{"formula": "K₃Ag₂AuF₆", "sg": "C2/m", "xc": "HISS+SOC", "CBM effective mass [m_0]": 1.30}
{"formula": "Ca₂AlTaO₆", "sg": "Fm3̄m", "xc": "PBEsol", "CBM effective mass [m_0]": 0.73}
{"formula": "ordered SrSe₀.₇₅S₀.₂₅", "sg": "Pm3̄m", "xc": "r²SCAN", "CBM effective mass [m_0]": 0.40}
{"formula": "CsLi₂Sb", "sg": "Pmmn", "xc": "r²SCAN", "CBM effective mass [m_0]": 0.28}
{"formula": "Al₂STe₂", "sg": "Imm2", "xc": "MGGAC", "CBM effective mass [m_0]": 0.40}
{"formula": "ordered Mg₀.₅Cd₀.₂₅Zn₀.₂₅O", "sg": "R3̄m", "xc": "N12", "CBM effective mass [m_0]": 0.30}
{"formula": "Hf₂PdTe₃Se₃", "sg": "R3", "xc": "MS-PBEl", "remark": "doubtful: the gap is so narrow that the bands may be inverted", "CBM effective mass [m_0]": 0.51}
{"formula": "Pb₂CrSbO₆", "sg": "C2/m", "xc": "HSE06", "remark": "doubtful", "CBM effective mass [m_0]": 0.49}